DFT results

When HCHO(a) → CH2(a) + O(a) on the Si-terminated (10-12) face of TaSi2 is calculated with r²SCAN+rVV10//rev-vdW-DF2 (remark: the same calculation in rev-vdW-DF2 missed its lab check; the surface itself rearranges), the activation energy (E_a) relative to the adsorbed reactant state is 0.89 eV and the saddle-point energy with respect to the gaseous reactant is -1.30 eV.